Calculated properties

Crystal	Space group	System	Functional	Remark	Result
Ta₂Cr₂O₁₁	R3̄m	H_O defect (site 3 of 3), 1 out of 22	r2SCAN	doubtful: it includes the strain energy of another functional's geometry	energy of substitution 3.03 eV
MgEr2	I4/mmm	-	r2SCAN	-	net magnetic moment μ 2.27 μB per atom